PBEsol+DMFT gives CoPd3 (P4/mmm) (-2% biaxial strain in the (001) plane) a highest long-lived on-site d-electron moment in the paramagnetic (PM) phase of 1.853 μ_B and a maximum instantaneous local moment of a d shell of 1.997 μ_B.
HSE06+BSE gives Ba2SrO3 (Immm) (+3% uniaxial strain along [010]) a 589 nm refractive index with excitonic contributions included of 2.027.
r2SCAN meta-GGA gives tetragonal CeCo2P2 (cerium cobalt phosphide) (I4/mmm) (remark: doubtful; without LO-TO splitting) a maximum zone-center phonon frequency (no LO-TO splitting) of 362 cm-1.
r²SCAN+D3(BJ) gives trigonal HfTi2Te6 (hafnium titanium telluride) (P-31m) (-1% equibiaxial strain in (0001)) an ε_⊥ (normal to the (0001) plane) of 0.685 %.
DFT (PBEsol) predicts that NiAg3 (Pm-3m) (remark: without LO-TO splitting) has a maximum zone-center phonon frequency (no LO-TO splitting) of 203 cm-1.
r2SCAN meta-GGA predicts that Pt2Mo-type VNi2 (Immm) (+1.6% biaxial strain in the (010) plane, other dimensions held) has an electronic DOS in a window of about ±0.2 eV centered on the Fermi energy of 0.861 states/eV per atom, an average Fermi velocity of 3.430 10⁵ m/s, an energy difference ΔE with respect to the unstrained lattice of 8.292 meV/atom and a mean in-plane normal stress in the tension-positive convention of 7.117 GPa.
BEEF-vdW gives trigonal BeZn2Se3 (beryllium zinc selenide) (P3m1) a formation enthalpy of -0.70 eV per atom.
HSE06 hybrid DFT predicts that rhombohedral Mg2Zn5O7 (magnesium zinc oxide) (R3m) has a calculated electronic band gap of 2.79 eV.